- GaSe (gallium(II) selenide), two-dimensional (2D) nanosheet, double layer, interlayer rotation 180°, Se–Se eclipsed across the interface: PBE+D3(BJ) bilayer binding energy 0.198 J/m^2
- Bi2Te3 (bismuth(III) telluride), two-dimensional (2D) nanosheet, bilayer, parallel stacking, Te above subsurface Te: r2SCAN+rVV10 bilayer binding energy 0.289 J/m^2
- GaInS2, two-dimensional (2D) nanosheet, bilayer, one layer rotated by 180°, S at the hollow site: PET-MAD-S 1.6+D3(BJ) (machine-learned potential) bilayer binding energy 0.292 J/m^2
- SbNbC2, two-dimensional (2D) nanosheet, double layer, interlayer rotation 180°, Sb at the C top site: PET-OMat-S+D3(BJ) (machine-learned potential) bilayer binding energy 0.438 J/m^2
- Ga2TeSe, two-dimensional (2D) nanosheet, 2L, parallel, top-layer Te over bottom-layer Se: MACE-MPA-0+D3(BJ) (machine-learned potential) bilayer binding energy 0.200 J/m^2
- Zn2PI, sheet, two layers, turned 180°, I over I: PBE+D3 bilayer binding energy 0.293 J/m^2
- LaLuGeI2, sheet, two layers, turned 180°, I over Lu: PBE+D3(BJ) bilayer binding energy 0.252 J/m^2
- SnS2 (tin(IV) sulfide), two-dimensional (2D) nanosheet, bilayer, parallel stacking, S above subsurface S: MACE-MPA-0+D3(BJ) (machine-learned potential) bilayer binding energy 0.402 J/m^2